Simulation summary

initially bare Mo(110), then modified (added H: 7.2 per nm²), recoil ejection of MoH from the surface, kick along the outward normal to the group MoH as a whole with ligands that it shared with its neighbours, which has 10 Mo-Mo, 1 Mo-H and 2 H-Mo bonds to the surface and whose Mo lies 1.11 Å below the highest atom, 0.84 nm² cell at 0 K, one trajectory after a recoil of 8.089 eV, the departing fragment being the kicked atoms with any ligands that hung on them, less any that have broken away by r2SCAN molecular dynamics → decelerating force on the departing fragment at 13.99 fs 3.02 eV/Å, decelerating force on the departing fragment at 27.19 fs 2.18 eV/Å, decelerating force on the departing fragment at 42.59 fs 2.69 eV/Å, decelerating force on the departing fragment at 60.13 fs 2.75 eV/Å, decelerating force on the departing fragment at 82.13 fs 1.63 eV/Å, decelerating force on the departing fragment at 110.73 fs 1.34 eV/Å